Calculated properties

At the r²SCAN level, the Cd<sub>Sn</sub> defect in TiCoSn in Pnma (1 in 8) shows a substitution energy E<sub>sub</sub> of 1.36 eV.